{"compound": "GeTiO4", "space_group": "No. 31", "system": "on the lattice of GeSiO4", "method": "PBEsol", "hole conductivity effective mass (directional harmonic mean) [m_0]": 1.854}
{"compound": "Al3P2As", "space_group": "No. 156", "method": "MS2", "hole conductivity effective mass (directional harmonic mean) [m_0]": 0.355}
{"compound": "CsRbTeI6", "space_group": "No. 216", "system": "+4.5% uniaxial strain along [001], other dimensions held", "method": "PBEsol", "remark": "doubtful", "hole conductivity effective mass (directional harmonic mean) [m_0]": 0.755}
{"compound": "K2GeBr6", "space_group": "No. 14", "method": "PBE", "remark": "doubtful", "hole conductivity effective mass (directional harmonic mean) [m_0]": 2.791}
{"compound": "Zr3Ge3N8", "space_group": "No. 146", "method": "r2SCAN", "remark": "doubtful", "hole conductivity effective mass (directional harmonic mean) [m_0]": 2.126}
{"compound": "Pb3Hf2O7", "space_group": "I4/mmm", "method": "r2SCAN", "hole conductivity effective mass (directional harmonic mean) [m_0]": 0.566}
{"compound": "h-BN", "system": "+1.6% uniaxial strain along [11-20]", "method": "SCAN", "remark": "doubtful", "hole conductivity effective mass (directional harmonic mean) [m_0]": 1.035}
{"compound": "HfGeSi4N8", "space_group": "Pm", "method": "PBEsol", "hole conductivity effective mass (directional harmonic mean) [m_0]": 1.246, "G_H [GPa]": 39.38, "E_Hill [GPa]": 110.8, "Poisson's ratio (Voigt–Reuss–Hill average)": 0.407, "polycrystalline longitudinal sound velocity [km/s]": 7.236}
{"compound": "PbHgSe2", "system": "sheet, +0.75% biaxial strain in its plane", "method": "LDA", "hole conductivity effective mass (directional harmonic mean) [m_0]": 0.078, "strain energy [meV per atom]": 0.849, "average in-plane stress (tensile positive) [N/m]": 0.492}
{"compound": "HfSSe", "system": "isolated sheet", "method": "PBEsol", "hole conductivity effective mass (directional harmonic mean) [m_0]": 0.192}
{"compound": "ScHO2", "space_group": "No. 36", "system": "at 4 GPa", "method": "LDA", "remark": "doubtful", "hole conductivity effective mass (directional harmonic mean) [m_0]": 1.051}
{"compound": "WMo3S3Se5", "space_group": "No. 156", "system": "-3% biaxial strain in the (0001) plane", "method": "GFN1-xTB (tight binding)", "remark": "doubtful: it relaxed to a cell whose proportions differ from the given one's by over 8%", "hole conductivity effective mass (directional harmonic mean) [m_0]": 1.246, "strain energy [meV per atom]": 19.68, "half-trace of the in-plane stress tensor (compression negative) [GPa]": -5.862}